Calculated properties

According to HSE06, a neutral Rh vacancy in Rh2InP in Pmmn (32-atom cell, from the pure elements) (remark: doubtful: it includes the strain energy of another functional's geometry) has a ΔEf of 2.23 eV.